crystal, space group, case, theory, remark, result
Pt, Fm-3m, "free-standing 1.13 nm thick (111) film, 5 atomic layers, with 7.5 H atoms/nm² adsorbed in an ordered layer on the top face, 300 K, current along [1-21]", RPBE on rescaled PBEsol geometries, not checked against measurements, ballistic conductance per width (Fermi level shifted by -0.2 eV) 23.8 G₀/nm; ballistic conductance per width (Fermi level shifted by -0.1 eV) 25.6 G₀/nm; ballistic conductance per width (Fermi level shifted by +0.1 eV) 19.2 G₀/nm; ballistic conductance per width (Fermi level shifted by +0.2 eV) 17.1 G₀/nm
zirconium trialuminide, I4/mmm, "free-standing 2.8 nm thick (001) film, D023 structure, 19 atomic layers, both faces Al-terminated and cut 2.14 Å above the next Al/Zr layer, 300 K, current along [110]", PBEsol on rescaled r²SCAN geometries, not checked against measurements, ballistic conductance per width 16.5 G₀/nm; ballistic conductance per cross-sectional area 0.459 ×10¹⁵ S/m²; ratio to the bulk's ballistic conductance per area 1.06; ratio to the bulk's conductivity (at the same constant relaxation time) 0.957
vanadium disilicide, P6222, "free-standing 1.48 nm thick (0001) film, 7 atomic layers, 300 K, current along [10-10]", r²SCAN, "not checked against measurements; magnetic here, unlike the bulk, perhaps spuriously", ballistic conductance per width 5.00 G₀/nm; ballistic conductance per cross-sectional area 0.263 ×10¹⁵ S/m²; ratio to the bulk's ballistic conductance per area 0.653; ratio to the bulk's conductivity (at the same constant relaxation time) 0.798; share of the ballistic conductance in the majority spin channel 44 %
Pt2Al3, P-3m1, "free-standing 2.08 nm thick (0001) film, 20 atomic layers, both faces Al-terminated and cut 0.97 Å above the next Pt layer, 300 K, current along [11-20]", r²SCAN, not checked against measurements, ballistic conductance per width (Fermi level shifted by -0.2 eV) 13.7 G₀/nm; ballistic conductance per width (Fermi level shifted by -0.1 eV) 13.2 G₀/nm; ballistic conductance per width (Fermi level shifted by +0.1 eV) 12.0 G₀/nm; ballistic conductance per width (Fermi level shifted by +0.2 eV) 11.2 G₀/nm
tantalum phosphide, I41md, "free-standing 1.14 nm thick (001) film, 8 atomic layers, unlike faces with the top one Ta-terminated, with 9 H atoms/nm² adsorbed in an ordered layer on the top face, 300 K, current along the more conductive in-plane <100> axis", r²SCAN, not checked against measurements, ballistic conductance per width 6.72 G₀/nm; ballistic conductance per cross-sectional area 0.457 ×10¹⁵ S/m²; ratio to the bulk's ballistic conductance per area 8.94; ratio to the bulk's conductivity (at the same constant relaxation time) 6.98
ditantalum nitride, P-3m1, "free-standing 1.87 nm thick (01-11) film, 24 atomic layers, both faces Ta-terminated and cut 0.18 Å above the next N layer, 300 K, current along [2-1-10]", RPBE on rescaled r²SCAN geometries, not checked against measurements, ballistic conductance per width (Fermi level shifted by -0.2 eV) 10.8 G₀/nm; ballistic conductance per width (Fermi level shifted by -0.1 eV) 12.6 G₀/nm; ballistic conductance per width (Fermi level shifted by +0.1 eV) 15.0 G₀/nm; ballistic conductance per width (Fermi level shifted by +0.2 eV) 15.2 G₀/nm
OsAl, Pm-3m, "free-standing 1.48 nm thick (110) film, 7 atomic layers, 300 K, current along [001]", PBEsol on rescaled r²SCAN geometries, not checked against measurements, ballistic conductance per width (Fermi level shifted by -0.2 eV) 22.8 G₀/nm; ballistic conductance per width (Fermi level shifted by -0.1 eV) 22.5 G₀/nm; ballistic conductance per width (Fermi level shifted by +0.1 eV) 21.3 G₀/nm; ballistic conductance per width (Fermi level shifted by +0.2 eV) 19.5 G₀/nm
osmium monosilicide, Pm-3m, "free-standing 0.62 nm thick (110) film, 3 atomic layers, 300 K, current along [1-10]", PBEsol on rescaled r²SCAN geometries, not checked against measurements, ballistic conductance per width 6.60 G₀/nm; ballistic conductance per cross-sectional area 0.820 ×10¹⁵ S/m²; ratio to the bulk's ballistic conductance per area 1.74; ratio to the bulk's conductivity (at the same constant relaxation time) 1.09